Simulation summary

1. baddeleyite-type hafnium(IV) oxide, hydrogen interstitial next to scandium replacing hafnium (H_i–Sc_Hf), q = -1, S = 1/2, approximately C1 symmetry: PBEsol on HSE06 geometries (remark: this charge is never the stable one) net unpaired spin on all hydrogen atoms combined 0.15 electrons, net unpaired spin on all hafnium atoms combined 0.50 electrons, net unpaired spin on all oxygen atoms combined 0.33 electrons, net unpaired spin on all scandium atoms combined 0.02 electrons
2. ordered Hf0.5Zr0.5O2 (Pc, no. 7), hydrogen interstitial next to yttrium replacing zirconium (H_i–Y_Zr), polar orthorhombic polymorph, (001) planes occupied alternately by hafnium and zirconium, defect with net charge -1, electron spin 1/2 and symmetry close to C1: r2SCAN on HSE06 geometries (remark: this charge is never the stable one) net unpaired spin on all hydrogen atoms combined 0.20 electrons, net unpaired spin on all hafnium atoms combined 0.09 electrons, net unpaired spin on all oxygen atoms combined 0.27 electrons, net unpaired spin on all yttrium atoms combined 0.00 electrons, net unpaired spin on all zirconium atoms combined 0.44 electrons